Simulation summary

Q: What does HSE06 on r2SCAN geometries give for Ge (Fd-3m) with Sn on 1.56% of the Ge sites (6.8×10²⁰ cm⁻³) (periodic array of neutral dopants, at the undoped r2SCAN lattice, no spin-orbit coupling, conduction band edge taken at L) (remark: not checked against measurements)?
A: The number of free carriers per dopant in the host's bands is 0.00.

Task: estimate the LAK on r2SCAN geometries result for SnO2 (P42/mnm) doped on the Sn site at an atomic ratio Zr/(Zr + Sn) = 3.12% (8.6×10²⁰ cm⁻³) (periodic dopants in charge state q = 0, undoped lattice parameters from r2SCAN, w/o SOC) (remark: not checked against measurements).
Answer: number of free carriers per dopant in the host's bands 0.00

Q: What does LAK on r2SCAN geometries give for bulk SnO2 (P42/mnm) in which Si substitutes for 4.17 mol% of the Sn (dopant density 1.1×10²¹ cm⁻³) (periodic dopants in charge state q = 0, undoped lattice parameters from r2SCAN, w/o SOC) (remark: not checked against measurements)?
A: The number of free carriers per dopant in the host's bands is 0.00.

Task: estimate the HSE06 on r2SCAN geometries result for β-Ga2O3 (C2/m) with W on 8.33% of the Ga sites (3.2×10²¹ cm⁻³) (periodic array of neutral dopants, site beside 6 O, at the undoped r2SCAN lattice, site symmetry m, no spin-orbit coupling) (remark: not checked against measurements; one dopant per cell can't show mixed charge states).
Answer: number of free carriers per dopant in the host's bands 0.00

Task: estimate the r2SCAN meta-GGA result for Tl-doped InGaZnO4 (R3m, 25% of Ga sites substituted, 3.1×10²¹ cm⁻³) (layered Ga/Zn ordering, periodically repeated neutral impurities, r2SCAN lattice of the pure host crystal, spin-orbit coupling not included) (remark: not checked against measurements).
Answer: number of free carriers per dopant in the host's bands 0.00

Q: What does r2SCAN meta-GGA give for crystalline GaAs (F-43m) containing 6.25 Bi_As impurities per hundred As sites (1.4×10²¹ cm⁻³) (periodic dopants in charge state q = 0, undoped lattice parameters from r2SCAN, w/o SOC) (remark: not checked against measurements)?
A: The number of free carriers per dopant in the host's bands is 0.00.

Task: estimate the TASK on r2SCAN geometries result for 4H-SiC (P63mc) with Ge on 2.08% of the C sites (1.0×10²¹ cm⁻³) (periodic array of neutral dopants, site beside 4 Si (quasi-cubic), at the undoped r2SCAN lattice, site symmetry 3m, no spin-orbit coupling) (remark: not checked against measurements; another form is close in energy, and other methods may prefer it).
Answer: number of free carriers per dopant in the host's bands 0.00

Q: What does r2SCAN meta-GGA give for Ge (Fd-3m) with N on 1.56% of the Ge sites (6.8×10²⁰ cm⁻³) (periodic array of neutral dopants, at the undoped r2SCAN lattice, no spin-orbit coupling, conduction band edge taken at L) (remark: not checked against measurements; one dopant per cell can't show mixed charge states)?
A: The number of free carriers per dopant in the host's bands is 0.00.

Q: What does LAK on r2SCAN geometries give for bismuth-doped InP (F-43m) with a dopant concentration of 3.1×10²⁰ atoms/cm³ (1.56% of the phosphorus replaced) (regular array of uncharged dopant atoms, r2SCAN+rVV10-optimized cell of the undoped host, spin-orbit effects omitted) (remark: not checked against measurements)?
A: The number of free carriers per dopant in the host's bands is 0.00.

Q: What does HSE06 on r2SCAN geometries give for crystalline SiGe (F-43m) containing 6.25 Sn_Ge impurities per hundred Ge sites (1.5×10²¹ cm⁻³) (atomically ordered alloy, neutral dopants on a regular lattice, r2SCAN cell of the dopant-free crystal, SOC off) (remark: not checked against measurements)?
A: The number of free carriers per dopant in the host's bands is 0.00, the computed band gap of the undoped host is 1.091 eV and the computed gap between the doped cell's filled and empty bands (at the sampled k-points) is 1.049 eV.

Q: What does r2SCAN meta-GGA give for Zn-site-doped ZnO (P63mc, [Sn]/([Sn]+[Zn]) = 2.78%, N_Sn = 1.2×10²¹ cm⁻³) (periodic dopants in charge state q = 0, undoped lattice parameters from r2SCAN, w/o SOC) (remark: not checked against measurements; one dopant per cell can't show mixed charge states)?
A: The number of free carriers per dopant in the host's bands is 0.00.

Q: What does TASK on r2SCAN geometries give for SiGe (F-43m) with N on 3.12% of the Si sites (7.3×10²⁰ cm⁻³) (ordered alloy, periodic array of neutral dopants, at the undoped r2SCAN lattice, no spin-orbit coupling) (remark: not checked against measurements; one dopant per cell can't show mixed charge states)?
A: The number of free carriers per dopant in the host's bands is 0.00.

Q: What does r2SCAN meta-GGA give for bismuth-doped GaAs (F-43m) with a dopant concentration of 3.4×10²⁰ atoms/cm³ (1.56% of the arsenic replaced) (periodic dopants in charge state q = 0, undoped lattice parameters from r2SCAN, w/o SOC) (remark: not checked against measurements)?
A: The number of free carriers per dopant in the host's bands is 0.00.

Q: What does LAK on r2SCAN geometries give for tin-doped SiGe (F-43m) with a dopant concentration of 3.7×10²⁰ atoms/cm³ (1.56% of the silicon replaced) (atomically ordered alloy, neutral dopants on a regular lattice, r2SCAN cell of the dopant-free crystal, SOC off) (remark: not checked against measurements)?
A: The number of free carriers per dopant in the host's bands is 0.00.